Computed values

Task: estimate the r²SCAN result for KLi4Ag3Cl12 (potassium lithium silver chloride) in Im-3, No. 204.
Answer: magnetisation 0.055 T and spin polarisation at Fermi level 100 %

Q: What does r²SCAN give for the Ti-Ta-Fe compound TiTa5Fe6 in Immm, No. 71?
A: The magnetisation is 0.34 T and the spin polarisation at Fermi level is 64 %.

Task: estimate the r²SCAN result for Ba2Hg3Pd7O14 (barium mercury palladium oxide) in C2/m, No. 12.
Answer: magnetisation 0.010 T and spin polarisation at Fermi level -66 %

Task: estimate the r²SCAN result for the Fe-Co-Ir compound Fe2Co5Ir in I4/mmm, No. 139.
Answer: magnetisation 2.02 T and spin polarisation at Fermi level -61 %